DFT results

Calculations on the bond scission of adsorbed CHCO that gives CHC* and O* on molybdenum (321) with harmonic transition-state theory on RPBE//rev-vdW-DF2 yield a log10 of the forward rate constant in s⁻¹ at 200 °C of 8.7, a log10 of the forward rate constant in s⁻¹ at 300 °C of 9.5, a log10 of the forward rate constant in s⁻¹ at 400 °C of 10.1 and a log10(k$_{rev}$/s⁻¹) at 300 °C, per site at unit coverages of -4.8. Calculations on RuCl2(CO)3* + AlH2* → RuCl(CO)3* + AlH2Cl* on Ru(0001) with harmonic transition-state theory on r2SCAN+rVV10//rev-vdW-DF2 (remark: the same calculation in rev-vdW-DF2 missed its lab check on barriers; the barrier may be too low, as DFT didn't follow the whole path) yield a base-10 logarithm of the per-site forward rate constant in s⁻¹ at 200 °C and unit coverages of 9.7, a base-10 logarithm of the per-site forward rate constant in s⁻¹ at 300 °C and unit coverages of 10.2, a base-10 logarithm of the per-site forward rate constant in s⁻¹ at 400 °C and unit coverages of 10.6 and a log10(k$_{rev}$/s⁻¹) at 300 °C, per site at unit coverages of -0.7.